Q: What does DD-PBE0 on HSE06 geometries give for a defect pair of Ca at the Al position and Ti at the Al position in wurtzite aluminum nitride (charge -1, spin 1/2, about Cs symmetry, nucleus: N with 3 Al at 1.86 to 1.87 Å and 1 Ti at 2.05 Å, 2.05 Å from the atom with the most spin) (remark: the sign means little, as η is near 1)?
A: The quadrupole coupling eQVzz/h of ¹⁴N is 0.37 MHz.

Task: estimate the r2SCAN on HSE06 geometries result for a defect pair of C at the Si position and Ti at the Si position in beta-silicon nitride (charge -3, spin 1/2, about C1 symmetry, nucleus: N with 2 Si at 1.67 Å and 1 Ti at 2.04 Å, 2.04 Å from the atom with the most spin).
Answer: quadrupole coupling eQVzz/h of ¹⁴N 1.16 MHz and net spin on the atom (in its Voronoi cell) 0.015 electrons

Q: What does r2SCAN on HSE06 geometries give for Mg on B's site in BN (space group F-43m) (charge +1, spin 1, about C3v symmetry, nucleus: N with 4 B at 1.55 to 1.57 Å, 2.37 Å from the atom with the most spin, mean of 6 alike) (remark: probably depends on the cell's size)?
A: The quadrupole coupling eQVzz/h of ¹⁴N is 0.25 MHz and the net spin on the atom (in its Voronoi cell) is 0.051 electrons.